Simulation summary

Task: estimate the r²SCAN + a Boltzmann size-effect model result for Heusler ScCu2In ((110) top surface, current in that plane and perpendicular to [1-10], single crystal with fully diffuse surfaces) (remark: not checked against measurements; its bulk resistivity comes from a calculation that missed its lab check).
Answer: square-wire resistivity at 295 K (5 nm wide) 30.9 μΩ cm, square-wire resistivity at 295 K (10 nm wide) 22.8 μΩ cm and square-wire resistivity at 295 K (20 nm wide) 18.4 μΩ cm